compound  system  theory  remark  result
amorphous oxide of Ga and Zn in the atomic ratio 2:1  O atom (bonded to 1 Ga and 2 Zn; 3.79 Å from the defect) at an O vacancy (charge +2; the missing O was bonded to 3 Ga; nearest metals Ga at 2.5 Å, Ga at 3.3 Å, Zn at 3.3 Å, Zn at 3.4 Å and Ga at 3.5 Å)  r2SCAN  such values missed their lab check; a learned potential made the glass; includes a lasting rearrangement of the glass  electric quadrupole coupling constant C_Q of the O-17 nucleus 5.47 MHz; asymmetry parameter of the nuclear quadrupole interaction 0.30
amorphous oxide of In and Zn in the atomic ratio 2:1  O atom (bonded to 3 In and 1 Zn; 3.78 Å from the defect) at an O vacancy holding two H (charge +2; as one H on metal and a hydroxyl; the missing O was bonded to 4 In; nearest metals In at 2.1 Å, In at 2.3 Å, In at 2.3 Å, In at 2.7 Å and Zn at 3.7 Å)  HSE06 on r²SCAN geometries  such values missed their lab check; a learned potential made the glass  electric quadrupole coupling constant C_Q of the O-17 nucleus 2.26 MHz
amorphous In-Ga oxide (In:Ga = 1:2)  O atom (bonded to 1 In and 3 Ga; 3.41 Å from the defect) at interstitial H (charge +1; as a hydroxyl; nearest metals Ga at 2.2 Å, Ga at 2.4 Å, Ga at 2.7 Å, Ga at 2.7 Å and Ga at 2.8 Å)  LAK on r²SCAN geometries  such values missed their lab check; a learned potential made the glass; includes a lasting rearrangement of the glass  electric quadrupole coupling constant C_Q of the O-17 nucleus 2.84 MHz
Ga<sub>2</sub>O<sub>3</sub> (amorphous)  O atom (bonded to 3 Ga at 1.82 to 1.99 Å) (the lower in coupling of 2 such), defect-free, quenched sample 8  LAK on r²SCAN geometries  such values missed their lab check; a learned potential made the glass  electric quadrupole coupling constant C_Q of the O-17 nucleus 4.77 MHz
amorphous In-Ga-Zn-O (In:Ga:Zn = 1:4:1)  O atom (bonded to 3 Ga at 1.81 to 1.95 Å), defect-free, quenched sample 8  LAK on r²SCAN geometries  such values missed their lab check; a learned potential made the glass  electric quadrupole coupling constant C_Q of the O-17 nucleus 4.53 MHz
amorphous Ga-Zn oxide (Ga:Zn = 1:5)  O atom (bonded to 1 Ga and 3 Zn; 3.16 Å from the defect) at an O vacancy holding one H (charge -1; as H on metal; the missing O was bonded to 1 Ga and 3 Zn; nearest metals Ga at 1.6 Å, Zn at 1.7 Å, Zn at 2.1 Å, Zn at 2.2 Å and Zn at 3.0 Å)  HSE06 on r²SCAN geometries  such values missed their lab check; a learned potential made the glass; it may ionize in a larger cell; metals trap two of the electrons, and in HSE06 such forms are almost never as stable as charge +1  electric quadrupole coupling constant C_Q of the O-17 nucleus -2.39 MHz
amorphous oxide of In and Zn in the atomic ratio 5:1  O atom (bonded to 2 In and 1 Zn; 3.00 Å from the defect) at interstitial H (charge -1; as H on metal; nearest metals In at 1.8 Å, In at 1.9 Å, Zn at 2.2 Å, Zn at 3.5 Å and In at 3.5 Å)  r2SCAN  such values missed their lab check; a learned potential made the glass; usually not the lowest form at this charge  electric quadrupole coupling constant C_Q of the O-17 nucleus 3.93 MHz; asymmetry parameter of the nuclear quadrupole interaction 0.37
amorphous In-Ga-Zn-O (In:Ga:Zn = 1:3:6)  O atom (bonded to 1 Ga and 3 Zn; 2.93 Å from the defect) at interstitial H (charge -1; as H on metal; nearest metals Zn at 1.7 Å, Zn at 1.8 Å, Zn at 1.9 Å, Zn at 2.4 Å and Ga at 3.1 Å)  LAK on r²SCAN geometries  such values missed their lab check; a learned potential made the glass; usually not the lowest form at this charge; includes a lasting rearrangement of the glass  electric quadrupole coupling constant C_Q of the O-17 nucleus 2.06 MHz
amorphous In-Ga-Zn-O (In:Ga:Zn = 2:1:3)  O atom (neighbours Ga at 1.81 Å (which has 3 O), Ga at 1.88 Å (5 O), In at 2.12 Å (5 O); 2.1 Å from the defect) at an O vacancy with one H 3.6 Å away (charge -1; as H on metal; the missing O was bonded to 1 In, 2 Ga and 1 Zn; the metals nearest to the vacant site are Ga at 1.3 Å, In at 1.7 Å, Zn at 2.7 Å, Ga at 3.1 Å and Zn at 3.3 Å)  HSE06 on r²SCAN geometries  such values missed their lab check; a learned potential made the glass; metals trap two of the electrons, and in HSE06 such forms are almost never as stable as charge +1  electric quadrupole coupling constant C_Q of the O-17 nucleus 5.26 MHz; asymmetry parameter of the nuclear quadrupole interaction 0.28
amorphous In-Ga-Zn oxide (In:Ga:Zn = 2:3:1)  O atom (bonded to 2 In and 1 Ga at 1.92 to 2.04 Å), defect-free, quenched sample 8  r²SCAN with semicore states  such values missed their lab check; a learned potential made the glass  electric quadrupole coupling constant C_Q of the O-17 nucleus 5.07 MHz
amorphous In-Ga-Zn-O (In:Ga:Zn = 1:3:2)  O atom (bonded to 1 In, 2 Ga and 1 Zn; 3.58 Å from the defect) at interstitial H (charge +1; as a hydroxyl; nearest metals Ga at 2.5 Å, Ga at 2.5 Å, Ga at 3.3 Å, Zn at 3.4 Å and Ga at 3.5 Å)  r2SCAN  such values missed their lab check; a learned potential made the glass  electric quadrupole coupling constant C_Q of the O-17 nucleus 3.00 MHz; asymmetry parameter of the nuclear quadrupole interaction 0.40
amorphous In-Ga-Zn-O (In:Ga:Zn = 3:2:1)  O atom (bonded to 3 In and 1 Ga; 3.15 Å from the defect) at an O vacancy (charge +2; the missing O was bonded to 4 In; nearest metals In at 2.2 Å, In at 2.4 Å, In at 2.5 Å, In at 2.5 Å and In at 3.0 Å)  LAK on r²SCAN geometries  such values missed their lab check; a learned potential made the glass  electric quadrupole coupling constant C_Q of the O-17 nucleus -1.82 MHz
amorphous In-Ga oxide (In:Ga = 1:5)  O atom (bonded to 1 In and 2 Ga at 1.82 to 2.14 Å) (the lower in coupling of 2 such), defect-free, quenched sample 6  LAK on r²SCAN geometries  such values missed their lab check; a learned potential made the glass  electric quadrupole coupling constant C_Q of the O-17 nucleus 4.94 MHz
amorphous oxide of In and Ga in the atomic ratio 2:1  O atom (bonded to 2 In and 2 Ga at 1.97 to 2.18 Å), defect-free, quenched sample 3  LAK on r²SCAN geometries  such values missed their lab check; a learned potential made the glass  electric quadrupole coupling constant C_Q of the O-17 nucleus -2.05 MHz
InGaZnO<sub>4</sub> (amorphous)  O atom (bonded to 2 Ga and 1 Zn; 3.41 Å from the defect) at an O vacancy with one H 3.5 Å away (charge -1; as H on metal; the missing O was bonded to 3 In and 1 Zn; the metals nearest to the vacant site are Zn at 1.5 Å, Zn at 1.7 Å, Zn at 1.8 Å, Zn at 2.4 Å and Zn at 3.2 Å)  HSE06 on r²SCAN geometries  such values missed their lab check; a learned potential made the glass; metals trap two of the electrons, and in HSE06 such forms are almost never as stable as charge +1; includes a lasting rearrangement of the glass  electric quadrupole coupling constant C_Q of the O-17 nucleus 3.75 MHz
amorphous oxide of Ga and Zn in the atomic ratio 1:2  O atom (bonded to 1 Ga and 2 Zn; to 2 Ga and 2 Zn without the defect; 3.22 Å from the defect) at an O vacancy holding one H (charge -1; as H on metal; the missing O was bonded to 1 Ga and 2 Zn; nearest metals Zn at 1.3 Å, Zn at 2.0 Å, Ga at 2.7 Å, Ga at 3.2 Å and Ga at 3.4 Å)  HSE06 on r²SCAN geometries  such values missed their lab check; a learned potential made the glass; metals trap two of the electrons, and in HSE06 such forms are almost never as stable as charge +1; the sign means little, as η is near 1  electric quadrupole coupling constant C_Q of the O-17 nucleus 3.19 MHz